CdHf3N4 (No. 221)
functional: AM05
D(E) averaged from about 0.2 eV below to about 0.2 eV above EF: 0.159 states/eV per atom

Y2Pt3Cu (R-3m)
functional: DFT (LDA)
D(E) averaged from about 0.2 eV below to about 0.2 eV above EF: 0.510 states/eV per atom

Cu2Au (No. 71)
functional: HSE12s
D(E) averaged from about 0.2 eV below to about 0.2 eV above EF: 0.209 states/eV per atom
⟨vF⟩: 12.47 10⁵ m/s

indium monotelluride-II, -3% [111] uniaxial strain
functional: DFT-HSE06
D(E) averaged from about 0.2 eV below to about 0.2 eV above EF: 0.447 states/eV per atom
⟨vF⟩: 9.960 10⁵ m/s
total energy per atom referenced to zero strain: 2.710 meV/atom
tension-positive uniaxial stress: -0.676 GPa

Al8Ga (I4/mmm)
functional: DFT (LDA)
D(E) averaged from about 0.2 eV below to about 0.2 eV above EF: 0.416 states/eV per atom

TaZr2TiN4 (No. 65)
functional: DFT (LDA)
D(E) averaged from about 0.2 eV below to about 0.2 eV above EF: 0.415 states/eV per atom

Au6Cu (No. 123)
functional: DFT-r2SCAN
D(E) averaged from about 0.2 eV below to about 0.2 eV above EF: 0.256 states/eV per atom

VNb2 (I4/mmm)
functional: SCAN+rVV10
D(E) averaged from about 0.2 eV below to about 0.2 eV above EF: 1.530 states/eV per atom
⟨vF⟩: 4.046 10⁵ m/s

VPd7 (No. 139), -1% [110] uniaxial strain
functional: DFT-r2SCAN
D(E) averaged from about 0.2 eV below to about 0.2 eV above EF: 0.897 states/eV per atom
total energy per atom referenced to zero strain: 1.098 meV/atom
tension-positive uniaxial stress: -2.220 GPa

Cu2CrO2 (No. 164)
functional: DFT-PBEsol
remark: not the ground state
D(E) averaged from about 0.2 eV below to about 0.2 eV above EF: 0.485 states/eV per atom
spin polarization near the Fermi level: 82.10 %
maximum spin magnetic moment on a single atom: 2.285 Bohr magnetons

Ti2AlN (P63/mmc), -1% biaxial strain in the (0001) plane
functional: DFT-PBEsol
D(E) averaged from about 0.2 eV below to about 0.2 eV above EF: 0.454 states/eV per atom
total energy per atom referenced to zero strain: 2.922 meV/atom
average in-plane stress (tensile positive): -3.615 GPa

Ge3Sn6C (No. 160)
functional: rVV10
D(E) averaged from about 0.2 eV below to about 0.2 eV above EF: 0.157 states/eV per atom

BaNiGa (No. 194)
functional: N12
D(E) averaged from about 0.2 eV below to about 0.2 eV above EF: 0.856 states/eV per atom

Ba2ZnCu (No. 123)
functional: MS1
D(E) averaged from about 0.2 eV below to about 0.2 eV above EF: 1.095 states/eV per atom

Zr6C2N (No. 162)
functional: HSE12s
D(E) averaged from about 0.2 eV below to about 0.2 eV above EF: 0.689 states/eV per atom

Sc3HfSb2C2 (No. 156)
functional: DFT-PBEsol
D(E) averaged from about 0.2 eV below to about 0.2 eV above EF: 0.459 states/eV per atom
GH: 65.08 GPa
Hill Young's modulus EH: 164.3 GPa
elastic tensor component C11: 204.2 GPa
elastic tensor component C12: 80.92 GPa
elastic tensor component C13: 66.10 GPa